Calculated properties

N_O in low-density a-InGaZnO$_4$ (5.24 g/cm³), charge +1, as N bonded to an O, with O bonded to Ga at 1.92 Å, In at 2.32 Å, and N bonded to Ga at 1.87 Å, Zn at 2.04 Å, Zn at 2.23 Å; r2SCAN (remark: a learned potential made the glass); O-N bond length: 1.484 Å; highest harmonic wavenumber of the defect's atoms, with the host held: 820 cm-1; Bader charge of that O: -0.88 e; Bader charge of that N: -0.83 e